DFT results

formula; system; theory; remark; characteristic distance from C to its nearest C neighbour [Å]; typical d(C–nearest Si) [Å]; typical d(C–nearest W) [Å]; characteristic distance from Si to its nearest Si neighbour [Å]; typical d(Si–nearest W) [Å]; characteristic distance from W to its nearest W neighbour [Å]
W45Si30C25 with an amorphous structure; liquid-quenched; GGA-PBEsol; "some light atoms bonded to each other; not fully relaxed; a learned potential made the glass"; 2.77; 2.19; 2.07; 2.49; 2.51; 2.77